Calculated properties

InAg<sub>2</sub>Sb (Pmm2, No. 25) by GGA-PBEsol (remark: doubtful: it includes the strain energy of another functional's geometry) => mixing enthalpy with respect to Pmm2 Ag<sub>3</sub>Sb and Pmm2 In<sub>3</sub>Sb 36.33 meV/atom
TiNbN<sub>2</sub> (P-6m2, No. 187) by MACE-MPA-0 (machine-learned potential) => min. optical phonon freq. at Γ (imag. as negative) 203.6 1/cm
Na<sub>2</sub>TaNbO<sub>6</sub> (R-3, No. 148), Na<sub>Nb</sub><sup>0</sup>, 40-atom cell by GGA-PBE => mean radial shift ⟨Δr⟩ of the defect's first neighbours (negative if inward) 0.160 Å, max. displacement of host atoms 0.376 Å
iridium dioxide (P4<sub>2</sub>/mnm, No. 136), (001)-oriented surface, 4.7 Å film by GGA-PBEsol => surface energy γ 2.92 J m-2
ScAg<sub>2</sub>, film, in (001) orientation,, about 14 Å thick, with Zn for the outermost Ag by GGA-PBEsol => calculated bandgap energy 0.00 eV
SnGe (F-43m, No. 216), (110)-oriented surface, 11.0 Å film, hydrogen-capped by optB88-vdW => calculated bandgap energy 0.33 eV
HfSnS4 (P2/m), sheet, 2 layers by DFT-LDA (remark: doubtful: the gap is so narrow that the bands may be crossed or inverted) => calculated direct gap E<sub>g</sub>,dir 0.836 eV
Nb6SiC2N3 (Amm2) by PET-MAD-S 1.6 (machine-learned potential) (remark: doubtful: the cell and its end members may not have kept one structure) => mixing enthalpy with respect to Amm2 Nb<sub>2</sub>CN and Amm2 Nb<sub>2</sub>SiN 98.14 meV/atom
CsCl-type rubidium bromide (Pm-3m, No. 221), (110)-oriented surface, 11.5 Å film by GGA-PBEsol => surface energy γ 0.17 J m-2
Sr<sub>2</sub>NbTiO<sub>6</sub> (P4/mmm, No. 123), V<sub>O</sub><sup>0</sup> (next to 2 Ti), 30-atom cell, from the pure elements by GGA-PBE (remark: doubtful: it includes the strain energy of another functional's geometry) => ΔE<sub>f</sub> 5.87 eV
germanium(II) oxide (P4/nmm, No. 129), 2D slab, 3 layers by r2SCAN+rVV10 => CBM depth below vacuum 3.63 eV
Sn<sub>2</sub>PtS<sub>3</sub>Se<sub>3</sub> (Cm, No. 8), V<sub>Se</sub><sup>0</sup> (site 1 of 3), 36-atom cell, from the pure elements by SevenNet-l3i5 (machine-learned potential) (remark: doubtful: it includes the strain energy of another functional's geometry) => ΔE<sub>f</sub> 0.77 eV
bismuth selenoiodide (Pnma, No. 62), Te<sub>I</sub>, 1 in 8 by rev-vdW-DF2 => energy of substitution 1.83 eV
ε-Au<sub>3</sub>In by GGA-PBEsol => DOS within ~0.2 eV of E<sub>F</sub> 0.313 states/eV per atom
manganese bismuth, film, in (10-10) orientation,, about 11 Å thick by GGA-PBE => lattice parameter along the a axis 4.305 Å, lattice constant b 5.729 Å, average nearest-neighbor distance ⟨d<sub>NN</sub>⟩ 2.819 Å, thickness between the outermost atoms 9.963 Å
dicalcium silicide (Fm-3m, No. 225), (111)-oriented surface, 8.3 Å film by HSE06@PBE => calculated bandgap energy 1.37 eV [experimental value: bulk Ca2Si (Pnma): band gap = 0.9 eV (298 K)]